We ran r2SCAN on ordered CdS0.75Te0.25 in R-3m and found that its formation energy is -0.62 eV/atom.
When the (100) facet of ε-Cu3Sn in Pmmn (8.5 Å film) is calculated with PBEsol, the work function is 4.66 eV.
When the (110) facet of thortveitite-type indium germanate (5.2 Å film) is calculated with MACE-MPA-0 (machine-learned potential), the surface energy is 0.79 J/m2.
When Te_{S} in silver sulfide bromide in R3 (1 in 7) is calculated with r2SCAN, the lattice constant a is 6.807 Å, the lattice constant c is 8.486 Å, the mean distance from the doped site to its 6 nearest neighbours is 2.776 Å and the change in volume per atom is 1.517 %.
When the (001) facet of indium(I) iodide in Cmcm (14.1 Å film) is calculated with HSE06, the ionization energy is 5.40 eV.
When the (11-20) surface of Al2PAs in R3m (15.8 Å film) is calculated with r2SCAN (remark: doubtful: it includes the strain energy of another functional's geometry), the surface energy is 0.94 J/m2.
When I_{Se} in GaInSSe in R3m (1 in 7) is calculated with PBE+D3(BJ) (remark: doubtful), the net spin moment of the cell is 0.374 μB and the largest spin moment on one atom is 0.011 μB.
When the (11-20) surface of NaCrSe2 in R-3m (7.4 Å film) is calculated with SevenNet-l3i5 (machine-learned potential), the surface energy is 0.57 J/m2.
We ran PBEsol+D3(BJ) on Cd_{Ga} (next to 1 In and 3 Se) in Ga2In2Se3Te in P3m1 (1 in 8) (remark: doubtful: the moment doesn't fit the electron count, so bands are partly filled on this k-mesh) and found that its computed gap between filled and empty levels is 0.000 eV.
We ran PBEsol on the (100) facet of hafnium oxide in Pca21 (5.2 Å film) and found that its ionization energy is 7.44 eV.
When the (100) facet of intermetallic Mo2Re in Fmmm (6.2 Å film) is calculated with r2SCAN, the work function is 3.97 eV.
When Sb_{Nb} in niobium carbide in F-43m (1 in 16) is calculated with LDA, the density of states within about 0.4 eV of the Fermi level is 0.490 states/eV per atom.
When v_{In}⁰ (site 1 of 4) in ordered InSe0.75S0.25 in P3m1 (32-atom cell) is calculated with LDA (remark: doubtful), the net spin moment of the cell is 0.000 μB and the largest spin moment on one atom is 0.000 μB.
We ran BLYP on the (11-20) facet of L11 CuNi in R-3m (4.9 Å film) and found that its work function is 4.00 eV.
When silicon carbide in P63/mmc is calculated with PBEsol, the lattice constant a is 2.855 Å and the lattice constant c is 4.739 Å.
When Ge3O8Ti in Imm2 is calculated with LDA, the mean distance from Ge to its 4 nearest neighbours is 1.835 Å.
We ran PBE on AsIn2O5 in P-1 and found that its elastic Debye temperature is 359.3 K.
We ran r2SCAN on a film, in (111) orientation, of gold (about 9 Å thick, with In for the outermost Au) and found that its work function is 4.19 eV.
We ran PBEsol on the (11-20) surface of PdPtF6 in R-3 (10.5 Å film) and found that its ionization energy is 7.94 eV.
When AgTaS3 (silver tantalum sulfide) in Cmcm is calculated with AM05, the density of states within about 0.4 eV of the Fermi level is 0.072 states/eV per atom.
When TiNb3Al2C2 (titanium niobium aluminum carbide) in P3m1 is calculated with PBE, the density of states within about 0.4 eV of the Fermi level is 0.356 states/eV per atom.
When La_{Y} (site 2 of 2) in Y2TaNbO8 (yttrium tantalum niobium oxide) in C2 (1 in 4) is calculated with rSCAN (remark: doubtful: it includes the strain energy of another functional's geometry), the substitution energy is 0.47 eV.
When Bi3S6Sb in Cm is calculated with r²SCAN+D3(BJ), the volume is 25.8 Å³/atom.
We ran PBEsol on InSn3 in Fm-3m (remark: doubtful: the cell and its end members may not have kept one structure) and found that its energy of mixing from In and Sn in the Im-3m structure is 15.67 meV/atom.
When v_{Bi}⁰ (site 2 of 2) in PbBi2ZrO6 (lead bismuth zirconium oxide) in R3 (30-atom cell) is calculated with WC (remark: doubtful), the net spin moment of the cell is 0.001 μB and the largest spin moment on one atom is 0.000 μB.
We ran PBEsol on the (010) facet of GST in Cm (12.0 Å film) and found that its ionization energy is 4.48 eV.
When the (11-20) surface of K2Sn2CTe in P3m1 (3.8 Å film) is calculated with PET-OMat-S (machine-learned potential), the surface energy is 0.06 J/m2.
When Na substituting for Ca in CaHgGeSb2 in P-6m2 (1 in 6) is calculated with PBEsol, the substitution energy is 1.18 eV.
We ran PBE on a sheet of 2H-WTe2 in P63/mmc (3 layers) and found that its ionization energy is 4.63 eV.
We ran SevenNet-0+D3(BJ) (machine-learned potential) on BiSbSe2Te in P2/m and found that its formation energy is -0.29 eV/atom.
We ran PBE on the (100) facet of ordered PbS0.75Te0.25 in C2/m (14.2 Å film) and found that its electron affinity is 4.08 eV.
When Cs2LiInCl4 (cesium lithium indium chloride) in P4mm is calculated with PBEsol, the computed widest gap near the Fermi level is 2.872 eV and the computed gap between filled and empty levels is 2.872 eV.